DFT results

GaAs (gallium(III) arsenide), arsenic vacancy adjacent to a beryllium substitutional on gallium, charge 0, atom: As with 1 Be at 2.21 Å and 3 Ga at 2.45 to 2.46 Å, 2.2 Å from the defect | r²SCAN (remark: the vacancy's electrons may be shared out unevenly) | As Bader charge q (ground state) -1.03 e | As Bader charge variation ΔQ with respect to the perfect lattice -0.36 e
CuAu-I ordered In0.5Ga0.5As (P-4m2, #115), platinum substitutional on gallium, ordered model with indium and gallium on alternate (001) planes (actual alloy mostly disordered), defect charge -1 | r²SCAN | mean Bader charge on 4 As atoms at 2.4 Å from the defect centre -0.43 e | mean Bader charge on 2 In atoms at 4.0 Å from the defect centre 0.69 e | mean Bader charge on 6 In atoms at 4.1 Å from the defect centre 0.69 e | mean Bader charge on 4 Ga atoms at 4.3 Å from the defect centre 0.66 e | Q_As (Bader, single atom at r = 4.9 Å from the defect centre) -0.70 e